DFT results

r²SCAN+D3(BJ) predicts that a sheet of AlPS4 (space group C2/m) (1 layer) has an effective mass of electrons of 0.47 m_0.
PBEsol gives the (11-20) surface of CaZnGe (space group P6_3/mmc) (4.2 Å thick) an ionization potential (IP) of 2.85 eV.